(111) cubic argentous oxide surface, 8.3 Å film by PBE+D3(BJ) → surface energy σ 0.82 J m⁻²
SrCaPBr in P4/mmm, (110) surface, 9.2 Å film by PBEsol → surface energy σ 0.34 J m⁻²